Simulation summary

With HSE06, we obtain for an N dangling bond (backed by two Si) near the interface of SiO2 on Si3N4 (model 2) (2.7 Å into the amorphous Si3N4 from interface 2) (remark: one site in one model; shallow levels aren't counted; the defect moves or rebonds away from this site; probably a metastable form) a stable charge with the Fermi level at the VBM of amorphous Si3N4 of 1 e and a stable charge with the Fermi level at the CBM of amorphous Si3N4 of -1 e.